First-principles data

tetragonal SrNiZn₂Ga (P4/mmm) / DFT-r2SCAN / V_zz(Sr) 0.64 ×10²¹ V/m² / electric field gradient asymmetry η at the strontium nucleus 0.00 / modulus of the strontium nuclear quadrupole coupling e²Qq/h 4.76 MHz / highest zero-field quadrupole resonance frequency of the Sr nuclei 0.793 MHz / V_zz(Ni) 0.86 ×10²¹ V/m² / electric field gradient asymmetry η at the nickel nucleus 0.00
orthorhombic ErFe₄Ge₂ (Pnnm) / DFT-r2SCAN / V_zz(Ge) 1.72 ×10²¹ V/m² / electric field gradient asymmetry η at the germanium nucleus 0.87 / modulus of the germanium nuclear quadrupole coupling e²Qq/h 8.14 MHz / highest zero-field quadrupole resonance frequency of the Ge nuclei 1.27 MHz
rhombohedral MoPd₃ (R3̄m) / DFT-r2SCAN / V_zz(Mo) 1.15 ×10²¹ V/m² / electric field gradient asymmetry η at the molybdenum nucleus 0.00 / modulus of the molybdenum nuclear quadrupole coupling e²Qq/h 0.614 MHz / highest zero-field quadrupole resonance frequency of the Mo nuclei 0.184 MHz
cubic NpGa₃ (Pm3̄m) / DFT-r2SCAN / V_zz(Ga) 8.80 ×10²¹ V/m² / electric field gradient asymmetry η at the gallium nucleus 0.23 / modulus of the gallium nuclear quadrupole coupling e²Qq/h 36.4 MHz / highest zero-field quadrupole resonance frequency of the Ga nuclei 18.4 MHz
monoclinic Ba₃Ga₂As₄ (C2/m) / r²SCAN+rVV10 / V_zz(Ga) -5.32 ×10²¹ V/m² / electric field gradient asymmetry η at the gallium nucleus 0.26 / modulus of the gallium nuclear quadrupole coupling e²Qq/h 22.0 MHz / highest zero-field quadrupole resonance frequency of the Ga nuclei 11.1 MHz
monoclinic Ba₄AuIn (C2/c) / DFT-r2SCAN / V_zz(In) 8.64 ×10²¹ V/m² / electric field gradient asymmetry η at the indium nucleus 0.52 / modulus of the indium nuclear quadrupole coupling e²Qq/h 161 MHz / highest zero-field quadrupole resonance frequency of the In nuclei 26.3 MHz
Sn2SeS3 (Cm) / r²SCAN+rVV10 / V_zz(Se) -5.36 ×10²¹ V/m² / electric field gradient asymmetry η at the selenium nucleus 0.41
tetragonal La₈SiBi₅ (I4̄) / r²SCAN+rVV10 / V_zz(Si) 2.09 ×10²¹ V/m² / electric field gradient asymmetry η at the silicon nucleus 0.00